MgO (Fm-3m), Ga on Mg's site next to Ga on Mg's site, charge -1, spin 1/2, about C2h symmetry, nucleus: O with 5 Mg at 2.01 to 2.11 Å, 2.44 Å from the atom with the most spin, mean of 2 alike / hybrid DFT (HSE06) (remark: this charge is never the stable one) / oxygen-17 hyperfine interaction tensor eigenvalue closest to zero -51.3 MHz / ¹⁷O A-tensor eigenvalue of intermediate magnitude -51.4 MHz / principal component of A(¹⁷O) with the largest absolute value -72.9 MHz / core correction A_1c to the ¹⁷O Fermi-contact hyperfine coupling 4.96 MHz